First-principles data

Q: What does SevenNet-l3i5+D3(BJ) (machine-learned potential) give for RbK3Zn2As2H2 (Pm) (-3.6% uniaxial strain along [001])?
A: The energy relative to the unstrained cell is 0.861 meV/atom and the uniaxial stress, positive in tension is -0.323 GPa.